Simulation summary

At the DFT (r2SCAN) level, Cl at the Te position (ClTe) (3-fold site) in a sheet of arsenic tritelluride (doped with 16.7% chlorine) (remark: doubtful) shows an areal strain based on area per atom of 3.172 %.